DFT results

crystal	system	theory	average distance between the defect Be and its 3 neighbouring Sb atoms in a supercell of 64 lattice sites sampled at a single k-point [Å]
cubic GaSb	vacancy–Be defect pair (VSb–BeGa), charge +2, C3v symmetry	PBEsol at r2SCAN's lattice	2.411